Computed values

Task: estimate the HISS result for monoclinic La₂RhAl₄Ge₂ in C2/m.
Answer: average DOS within approximately ±0.4 eV of the Fermi level 0.313 states/eV per atom

Q: What does vdW-DF-cx give for a neutral Sb vacancy (V_Sb) (site 1 of 3) in trigonal InAl₅P₃Sb₃ in P3m1 (supercell of 48 atoms) (remark: doubtful)?
A: The total spin magnetic moment of the cell is 0.947 μB.

Task: estimate the PBEsol+D3(BJ) result for tetragonal RbCaF₃ in P4/mbm (remark: doubtful: it includes the strain energy of another functional's geometry).
Answer: heat of formation -3.51 eV per atom

Task: estimate the SevenNet-0 (machine-learned potential) result for monoclinic Ni₅Cu₆(100) surface in C2/m (12.2 Å thick film).
Answer: specific surface energy 2.05 J m⁻²

Q: What does SCAN+rVV10 give for a neutral Ru interstitial in YRuSi in P4/nmm (24-atom cell, from the pure elements) (remark: doubtful: it includes the strain energy of another functional's geometry)?
A: The formation energy E_f is 1.38 eV.

Task: estimate the LDA result for a (100)-oriented film of BaCuGe₃ (ca. 9 Å thick, in the ordered crystal's own setting, outermost Cu sites occupied by Au).
Answer: work function Φ 3.89 eV

Task: estimate the r²SCAN result for a Fe-on-Ni substitution (Fe_Ni) in rhombohedral LaNiO₃ (1 out of 8).
Answer: spin polarization ratio near the Fermi energy 91.50 %, total spin magnetic moment of the cell 12 μB and largest single-site spin moment (m_max) 3.358 μB

Task: estimate the PET-OMat-S (machine-learned potential) result for the (001) surface of LaSe2 in P21/c (12.6 Å film).
Answer: specific surface energy 0.63 J m⁻²

Task: estimate the WC result for hexagonal BaZnPb in P6₃/mmc.
Answer: calculated energy gap between occupied and unoccupied states 0.000 eV

Q: What does GGA-PBEsol give for a P-on-Ni substitution (P_Ni) in hexagonal BaNiO₃ in P6₃mc (doped with 25% phosphorus)?
A: The a is 5.584 angstrom, the c-axis lattice parameter is 4.790 angstrom, the average distance from the impurity site to the 6 nearest atoms is 1.721 angstrom and the volume change per atom is -0.153 %.

Task: estimate the HISS+SOC result for a 2D slab of monoclinic In₃GaSe₄ in Cm (1L nanosheet).
Answer: electron effective mass m* 0.19 mₑ

Q: What does rVV10 give for a Br-on-S substitution (Br_S) (site 2 of 3) in monoclinic SnGeS₃ in P2₁/c (1 out of 24)?
A: The total spin magnetic moment of the cell is 1 μB and the largest single-site spin moment (m_max) is 0.143 μB.